CHC(O)O* → CC(O)O* + H* on Mo(321); rev-vdW-DF2 (remark: not checked against measurements); ΔE_rxn (species adsorbed separately): -0.53 eV